First-principles data

- DyY3Ni2Ge6 in P6/mmm: MACE-MPA-0 (machine-learned potential) ΔEf -0.76 eV per atom
- ordered In2Se0.25S0.75 in Cm: PET-MAD-S 1.6 (machine-learned potential) ΔEf -0.41 eV per atom
- Zr2Se3 in R-3: SG4 (remark: doubtful: it includes the strain energy of another functional's geometry) ΔEf -1.38 eV per atom
- Ti2PtAl3 in Cmmm: DFT-PBEsol ΔEf -0.67 eV per atom
- AgSn4 in P4/nbm: r2SCAN+SOC (remark: doubtful: it includes the strain energy of another functional's geometry) ΔEf 0.15 eV per atom
- Tl5AgO2S in P4/mmm: LAK (remark: doubtful: it includes the strain energy of another functional's geometry) ΔEf -0.39 eV per atom
- PtPd3Te2Se6 in P1: rev-vdW-DF2 ΔEf -0.31 eV per atom
- YAg3Pd8Bi4 in I4/mmm: DFT-PBEsol ΔEf -0.29 eV per atom
- ordered Cd0.2Zn0.8Se0.4Te0.6 in R3m: PET-OMat-S (machine-learned potential) ΔEf -0.52 eV per atom
- ordered Mg0.4Cd0.6O in Imm2: DFT-r2SCAN ΔEf -1.85 eV per atom
- ordered ScAgTiSe2.5S1.5 in Cm: DFT-PBEsol ΔEf -1.15 eV per atom
- La2CuAuIn6 in Amm2: BEEF-vdW ΔEf -0.37 eV per atom
- Ni4Au2Cu2Ag in Cm: DFT-r2SCAN ΔEf 0.14 eV per atom
- Cs2ZnSnTeSe3 in Cm: GAM ΔEf -0.68 eV per atom
- Sc5AuAl4 in P4/mmm: DFT (LDA) (remark: doubtful: it includes the strain energy of another functional's geometry) ΔEf -0.54 eV per atom
- CaSn3GeO9 in C2: DFT-PBEsol ΔEf -1.81 eV per atom
- ordered CaLi4As1.5P0.5 in Pm: DFT-PBEsol ΔEf -0.85 eV per atom
- ordered Sr1.5Ca0.5Cd2P3 in Cm: DFT-PBEsol ΔEf -0.73 eV per atom
- CrMn3Ni2 in Amm2: MACE-MPA-0 (machine-learned potential) ΔEf 0.04 eV per atom
- LiLuTe2 in R-3m: vdW-DF2 (remark: doubtful: it includes the strain energy of another functional's geometry) ΔEf -1.25 eV per atom
- Hf2As in P-62m: DFT (LDA) (remark: doubtful: it includes the strain energy of another functional's geometry) ΔEf -0.79 eV per atom
- V5Pt4Pd in P4/mmm: DFT-PBEsol ΔEf -0.51 eV per atom
- InAu3Sn3 in R-3: SCAN+rVV10 (remark: doubtful: it includes the strain energy of another functional's geometry) ΔEf -0.14 eV per atom
- Co3Pd2Ni3 in R3m: r2SCAN+rVV10 (remark: doubtful: it includes the strain energy of another functional's geometry) ΔEf 0.08 eV per atom